First-principles data

## bare Mo(110) versus amorphous SiO2 with 4.1 OH per nm², initial uptake of Mo(C6H6)2 after the inhibitor aniline (100 Pa; a layer with a one-molecule gap in each cell wherever it stays), precursor at 10 Pa
transition-state theory on rev-vdW-DF2//r2SCAN+rVV10 (no better than guessing on published processes) results
remark: this method missed its lab check on sticking probabilities; first steps on ideal surfaces, not a film's selectivity; one patch of a glass that a learned potential made; the limits are for a further step that takes 1 s or no time; the slab has a lower form; this approach missed its lab check on selectivity; uptake on SiO2 may be too low
lower bound on the base-10 logarithm of the uptake rate on Mo(110) relative to SiO2 at 150 °C: 4.5
lower bound on the base-10 logarithm of the uptake rate on Mo(110) relative to SiO2 at 250 °C: 4.5
lower bound on the base-10 logarithm of the uptake rate on Mo(110) relative to SiO2 at 350 °C: 4.4
upper limit of log10 of the uptake rate on Mo(110) over that on SiO2 at 150 °C: 7.9
upper limit of log10 of the uptake rate on Mo(110) over that on SiO2 at 250 °C: 9.8
upper limit of log10 of the uptake rate on Mo(110) over that on SiO2 at 350 °C: 11.1